[HSE06] fluorite-type PtAl2(311) [Fm-3m, No. 225], film 7.1 angstroms in thickness (remark: doubtful: it includes the strain energy of another functional's geometry): surface energy γ = 1.82 J m⁻²
[PBEsol] MnCo2Ga4 [P4/mmm] (remark: doubtful: it relaxed to a cell whose proportions differ from the given one's by over 8%): DOS near E_F (about ±0.4 eV) = 0.615 states/eV per atom, highest spin moment of any atom = 2.086 μB
[r2SCAN] ZrVMoGa4 [I-4m2]: ΔH_f = -0.42 eV per atom
[r2SCAN] TbCu4In [F-43m, No. 216], Zn_Cu center, on 1 of 16 sublattice sites: DOS near E_F (about ±0.4 eV) = 0.812 states/eV per atom, degree of spin polarisation around E_F = -65.41 %, total magnetization of the cell = 24.4 μB, highest spin moment of any atom = 5.863 μB
[HSE06] ordered Cd0.25Zn0.75Te [P-4m2, No. 115]: calculated widest DOS gap near the Fermi level E_F = 1.968 eV, calculated gap between the highest occupied and lowest unoccupied levels = 1.968 eV
[TM] Ga6P5Sb [Cm, No. 8], In_Ga center (site 1 of 4), on 1 of 18 sublattice sites (remark: doubtful: it includes the strain energy of another functional's geometry): substitutional energy = 0.39 eV
[r2SCAN+D3(BJ)-ATM] BiSO [I4/mmm, No. 139]: electron effective mass m* = 0.35 m_e
[r2SCAN+rVV10] NbMo3S3Se5 [Cm, No. 8], V_Se⁰ center (site 5 of 5), calculated in a cell of 24 atoms: avg. 1NN radial relaxation around the defect (+ outward, − inward) = -0.031 angstrom, maximum atomic displacement in the host lattice = 0.061 angstrom